Calculated properties

Formula & Theory & Remark & E$_{segr}$ vs the solute in its ground-state site in bulk Rh (<0 = bound) [eV] \\
\hline
Cl diffusion within the Σ5 symmetric tilt grain boundary with (310) boundary plane and [001] tilt axis in fcc Rh & DFT (PBEsol) & the same calculation in r2SCAN missed its lab check & -1.53 \\